Simulation summary

formula  symmetry  case  theory  remark  result
rhombohedral Cr-Mo-Ru compound Cr2MoRu  #166  -  PBEsol+DMFT  -  largest lasting moment of a d shell in the paramagnet 0.568 μB; largest instantaneous moment of a d shell 2.057 μB; mass enhancement of the quasiparticles 1.416
hexagonal ordered Mo0.5W0.5C  #194  -  PBEsol+DMFT  -  largest lasting moment of a d shell in the paramagnet 0.000 μB; largest instantaneous moment of a d shell 1.706 μB; mass enhancement of the quasiparticles 1.018
TiTaNbRu3  P4mm  -  PBEsol+DMFT  -  largest lasting moment of a d shell in the paramagnet 0.146 μB; largest instantaneous moment of a d shell 1.742 μB; mass enhancement of the quasiparticles 1.148
rhombohedral Ni-Ag compound Ni4Ag  #166  -  PBEsol+DMFT  -  largest lasting moment of a d shell in the paramagnet 0.357 μB; largest instantaneous moment of a d shell 1.044 μB; mass enhancement of the quasiparticles 2.499
tetragonal La2Mn2O3Te2  #139  -2.4% biaxial strain in the (100) plane  PBEsol+DMFT  -  largest lasting moment of a d shell in the paramagnet 4.766 μB; largest instantaneous moment of a d shell 4.791 μB
cubic Ti-Pt-Cu compound TiPtCu4  #216  -  PBEsol+DMFT  -  largest lasting moment of a d shell in the paramagnet 0.124 μB; largest instantaneous moment of a d shell 1.643 μB; mass enhancement of the quasiparticles 1.055
trigonal TiTa2W3N6 (titanium tantalum tungsten nitride)  #156  -  PBEsol+DMFT  -  largest lasting moment of a d shell in the paramagnet 0.117 μB; largest instantaneous moment of a d shell 1.424 μB; mass enhancement of the quasiparticles 1.042
orthorhombic Fe2Zn2OTe3  #21  -  PBEsol+DMFT  -  largest lasting moment of a d shell in the paramagnet 2.423 μB; largest instantaneous moment of a d shell 2.643 μB
orthorhombic CaPd2As2P2  #71  -  PBEsol+DMFT  -  largest lasting moment of a d shell in the paramagnet 0.000 μB; largest instantaneous moment of a d shell 0.709 μB; mass enhancement of the quasiparticles 1.017
rhombohedral Sr-Ir-Ni compound Sr2IrNi  #160  -  PBEsol+DMFT  -  largest lasting moment of a d shell in the paramagnet 0.212 μB; largest instantaneous moment of a d shell 1.006 μB; mass enhancement of the quasiparticles 1.312
CoPt2Sn  P4/mmm  -  PBEsol+DMFT  not the ground state  largest lasting moment of a d shell in the paramagnet 1.258 μB; largest instantaneous moment of a d shell 1.722 μB; mass enhancement of the quasiparticles 3.503
cubic ScCo3C (scandium cobalt carbide)  #221  -  PBEsol+DMFT  -  largest lasting moment of a d shell in the paramagnet 0.207 μB; largest instantaneous moment of a d shell 1.426 μB; mass enhancement of the quasiparticles 1.523
orthorhombic Mg3MoN4 (magnesium molybdenum nitride)  #31  -  PBEsol+DMFT  -  largest lasting moment of a d shell in the paramagnet 0.000 μB; largest instantaneous moment of a d shell 1.648 μB
SrCuO6I  P312  -0.75% uniaxial strain along [1-100]  PBEsol+DMFT  -  largest lasting moment of a d shell in the paramagnet 1.563 μB; largest instantaneous moment of a d shell 1.656 μB
monoclinic FeCr2S4 (iron chromium sulfide)  #12  at 12 GPa  PBEsol+DMFT  -  largest lasting moment of a d shell in the paramagnet 0.442 μB; largest instantaneous moment of a d shell 1.971 μB; mass enhancement of the quasiparticles 1.462
CoNb  P4/mmm  -  PBEsol+DMFT  -  largest lasting moment of a d shell in the paramagnet 0.257 μB; largest instantaneous moment of a d shell 1.741 μB; mass enhancement of the quasiparticles 1.367
tetragonal Sc-Ti-W-Zn compound ScTi5W2Zn4  #139  -  PBEsol+DMFT  -  largest lasting moment of a d shell in the paramagnet 0.662 μB; largest instantaneous moment of a d shell 1.847 μB; mass enhancement of the quasiparticles 1.229
CoCu4In  F-43m  -  PBEsol+DMFT  not the ground state  largest lasting moment of a d shell in the paramagnet 1.183 μB; largest instantaneous moment of a d shell 1.688 μB; mass enhancement of the quasiparticles 3.117
Ti3TaC  Pm-3m  -  PBEsol+DMFT  -  largest lasting moment of a d shell in the paramagnet 0.114 μB; largest instantaneous moment of a d shell 1.573 μB; mass enhancement of the quasiparticles 1.141
Hf4RhIn  P4/mmm  -2.4% biaxial strain in the (001) plane  PBEsol+DMFT  -  largest lasting moment of a d shell in the paramagnet 0.078 μB; largest instantaneous moment of a d shell 1.221 μB; mass enhancement of the quasiparticles 1.023
cubic CaMnCr4Se8 (calcium manganese chromium selenide)  #216  -1% uniaxial strain along [111]  PBEsol+DMFT  -  largest lasting moment of a d shell in the paramagnet 4.793 μB; largest instantaneous moment of a d shell 4.816 μB
YMo5  P4/mmm  -  PBEsol+DMFT  -  largest lasting moment of a d shell in the paramagnet 0.125 μB; largest instantaneous moment of a d shell 1.792 μB; mass enhancement of the quasiparticles 1.108
CrCuTe4  P2/m  -3% biaxial strain in the (100) plane  PBEsol+DMFT  -  largest lasting moment of a d shell in the paramagnet 3.271 μB; largest instantaneous moment of a d shell 3.506 μB
hexagonal YNbN2 (yttrium niobium nitride)  #194  +1.5% biaxial strain in the (0001) plane  PBEsol+DMFT  -  largest lasting moment of a d shell in the paramagnet 0.000 μB; largest instantaneous moment of a d shell 1.583 μB
rhombohedral NiPtCl6 (nickel platinum chloride)  #148  -  PBEsol+DMFT  -  largest lasting moment of a d shell in the paramagnet 1.839 μB; largest instantaneous moment of a d shell 1.891 μB
cubic Ni2GeO4  #227  -2% biaxial strain in the (001) plane  PBEsol+DMFT  -  largest lasting moment of a d shell in the paramagnet 1.868 μB; largest instantaneous moment of a d shell 1.903 μB
trigonal ZrMoN (zirconium molybdenum nitride)  #157  -  PBEsol+DMFT  -  largest lasting moment of a d shell in the paramagnet 0.066 μB; largest instantaneous moment of a d shell 1.761 μB; mass enhancement of the quasiparticles 1.077
cubic Co-Ni compound Co3Ni  #221  -  PBEsol+DMFT  -  largest lasting moment of a d shell in the paramagnet 0.945 μB; largest instantaneous moment of a d shell 1.659 μB; mass enhancement of the quasiparticles 2.576
hexagonal Ru-Co compound Ru2Co  #194  on the lattice of Fe2Co  PBEsol+DMFT  -  largest lasting moment of a d shell in the paramagnet 0.330 μB; largest instantaneous moment of a d shell 1.541 μB; mass enhancement of the quasiparticles 1.370
orthorhombic Co-Pt-Mn compound CoPtMn  #44  -  PBEsol+DMFT  -  largest lasting moment of a d shell in the paramagnet 2.937 μB; largest instantaneous moment of a d shell 3.291 μB
tetragonal Nb-Cu-In compound NbCuIn2  #123  -  PBEsol+DMFT  -  largest lasting moment of a d shell in the paramagnet 0.093 μB; largest instantaneous moment of a d shell 1.755 μB; mass enhancement of the quasiparticles 1.105
hexagonal La-Ir-Ni compound LaIr3Ni2  #191  -  PBEsol+DMFT  -  largest lasting moment of a d shell in the paramagnet 0.088 μB; largest instantaneous moment of a d shell 1.058 μB; mass enhancement of the quasiparticles 1.159